First-principles data

## hexagonal NbRuGe (11-20) (space group #187), 10.6 Å film
GGA-PBEsol results
electron work function: 4.51 eV

## trigonal BaIrPdO6 (space group #149)
GGA-PBEsol results
isotropic aggregate VS: 2.256 km s⁻¹
θD from the mean sound velocity: 306.5 K